{"compound": "ordered Cd0.25Zn0.75Se0.5Te0.5", "space_group": "Amm2", "method": "DFT-r2SCAN", "formation energy [eV/atom]": -0.66}
{"compound": "Zr2AuZn", "space_group": "I4/mmm", "system": "neutral Zr interstitial, 32-atom cell", "method": "HISS", "density of states within about 0.4 eV of the Fermi level [states/eV per atom]": 0.625}
{"compound": "intermetallic Ca2Pd2Au3", "space_group": "C2/m", "method": "DFT-r2SCAN", "lattice constant a [Å]": 9.760, "lattice constant b [Å]": 4.479, "lattice constant c [Å]": 7.012, "density [g/cm³]": 10.36, "mean distance to the nearest neighbour [Å]": 2.754, "β of the conventional cell [°]": 112.4}
{"compound": "VWGe4", "space_group": "P4/mmm", "system": "(110) surface, 9.3 Å film", "method": "r2SCAN+rVV10", "net magnetic moment [μB/atom]": 0.28}
{"compound": "intermetallic Ti2V2Ir(110) surface", "space_group": "I4/mmm", "system": "6.4 Å thick film", "method": "DFT-PBEsol", "surface energy [J/m2]": 2.54}
{"compound": "Ga3N2P", "space_group": "Imm2", "method": "DFT-HSE06", "volume [Å³/atom]": 13.9}
{"compound": "intermetallic Ti4WRu3", "space_group": "P4/mmm", "system": "Ti-site Mn (8-fold site), 1-in-16 replacement", "method": "DFT-r2SCAN", "substitution energy [eV]": 1.60}
{"compound": "zirconium iridium arsenide ZrIrAs", "space_group": "Imm2", "system": "(100) surface plane, 4.1 Å thick film", "method": "SevenNet-l3i5 (machine-learned potential)", "surface energy [J/m2]": 1.35}
{"compound": "intermetallic CoPt3(111) surface", "space_group": "Pm-3m", "system": "11.1 Å thick film", "method": "optB88-vdW", "remark": "doubtful: it includes the strain energy of another functional's geometry", "surface energy [J/m2]": 1.97}
{"compound": "magnesium yttrium oxide MgYO4", "space_group": "Cm", "method": "MACE-MPA-0 (machine-learned potential)", "volume [Å³/atom]": 12.7}
{"compound": "potassium lead tin arsenide K2PbSnAs2", "space_group": "P3m1", "system": "(11-20) surface plane, 4.2 Å thick film", "method": "DFT-HSE06", "electron affinity [eV]": 2.36}
{"compound": "lanthanum cobalt nickel oxide La4CoNi3O10", "space_group": "P-1", "method": "DFT-HSE06", "mean distance from Co to its 4 nearest neighbours [Å]": 1.873}